Calculated properties

## initially bare β-Si3N4(10-10), then modified (added HF: 0.8 per nm²), recoil ejection of NH from the surface, single trajectory, recoil energy 9.198 eV, whole NH group kicked along the outward surface normal, 2 N–Si bonds to the surface, group's N atom 2.06 Å below the topmost atom, 1.32 nm² cell, 0 K
r2SCAN molecular dynamics results
maximum retarding force on the recoiling NH fragment: 7.15 eV/Å
increase in NH height at maximum force F_max: 0.62 angstrom
ejection angle from the surface normal as the NH clears the surface: 37 °
lateral KE of the ejected NH as it comes clear: 0.26 eV
internal kinetic energy of NH at the moment of escape: 0.43 eV
E_k(slab) when the NH gets clear of the surface: 1.14 eV